Computed values

r2SCAN+rVV10 predicts that S adsorbed on clean Al(111), coverage 14.5 nm⁻² (surface area of 0.83 nm² per cell) (remark: a rebuilt layer, which a real surface needn't reach; from a provisional projection) has a mean S-Al ICOHP (added S bonded to 3 Al) of -4.87 eV and a mean S-Al bond order ICOBI (added S bonded to 3 Al) of 0.70.
harmonic transition-state theory on RPBE//rev-vdW-DF2 predicts that the reaction SiHOCH3* → SiOCH3* + H* on Si-terminated NbSi2(10-12) has a log10 of the backward rate constant in s⁻¹ (300 °C, per site at unit coverages) of 8.5.
r2SCAN meta-GGA predicts that a Ga atom (neighbours O at 1.83, 1.84, 1.86 and 1.88 Å; nearest metal In at 2.99 Å; 5.71 Å from the defect) at interstitial H (charge 0; as a hydroxyl; nearest metals Ga at 2.4 Å, Ga at 2.6 Å, In at 2.7 Å, In at 2.8 Å and Ga at 2.8 Å) in a-In-Ga-O (cation ratio In:Ga = 1:1) (remark: a learned potential made the glass; this form is never the stable one in HSE06) has a net s spin on the atom (in its PAW sphere) of 0.003 electrons, a net p spin on the atom (in its PAW sphere) of 0.003 electrons and a net d spin on the atom (in its PAW sphere) of 0.001 electrons.
ωB97M-V//r2SCAN+rVV10 predicts that Mo(NMe2)4 adsorbed on diamond(100)-(2×1), with one H on each dimer atom (adsorbed without dissociation, 0.99/nm²) (remark: not checked against measurements) has an adsorption energy (negative if bound) of -0.75 eV.
rev-vdW-DF2 gives the bond scission of adsorbed C2H5 that gives C2H4* and H* on iridium (111) (remark: this method missed its lab check) an activation barrier from the adsorbed reactant of 0.41 eV.
DFT-LDA gives Ruddlesden-Popper Sr3Ti2O7 with 1 La for Sr and 1 Al for Ti in 2 formula units (lowest arrangement found, stress-free, space group Pm, the ideal Ruddlesden-Popper cell's axes a ≤ b, single domain at 0 K and fixed strain) (remark: the same calculation in r2SCAN+rVV10 missed its lab check; a very soft mode makes the permittivity uncertain along one axis; functionals disagree on whether it's polar; its symmetry isn't settled) a mean static permittivity of 79.3, a static permittivity along a of 105, a static permittivity along b of 105 and a static permittivity along c of 28.4.
ωB97X-D3(BJ) gives gaseous Ir(cyclo[CH2CH2CHCHCH2CHCHCH])(MeCp) a dipole moment of 1.47 D.
optB86b-vdW on r2SCAN geometries gives vacancy-mediated migration of Ru in V2AlC in P63/mmc (occupying the Al lattice site, associated with a missing Al atom) (remark: not checked against measurements; activation energies built on it missed their lab check) a migration barrier (within the (001) plane) of 1.03 eV and a top of the highest hop in which the guest moves (above the lowest guest-vacancy pair) of 1.03 eV.